DFT results

At the LDA level, monoclinic CoI₃ [No. 12] (+0.8% strain applied along the [010] axis) (remark: doubtful) shows an average electron effective mass of 0.96 mₑ. According to PBE+U, orthorhombic Sr₃Ru₂FeO₉ [No. 63] has a highest spin magnetic moment among all atomic sites of 4.220 μ_B.